Computed values

r2SCAN+rVV10 run on NaBi5Ta4O18 (Cm) (remark: or more) finished: effective electron mass mn* in the direction of largest mass = 50 mₑ
r2SCAN+rVV10 run on K2PbCr2O8 (R-3m) (remark: or more) finished: effective electron mass mn* in the direction of largest mass = 50 mₑ
a calculation of effective masses (r2SCAN on HSE06's structure, without spin-orbit coupling) run on Sr2CeO4 (Pbam) (remark: or more) finished: effective electron mass mn* in the direction of largest mass = 50 mₑ
r2SCAN+rVV10 run on BaSr2Y2Cu2PtO10 (Cm) (remark: or more) finished: effective electron mass mn* in the direction of largest mass = 50 mₑ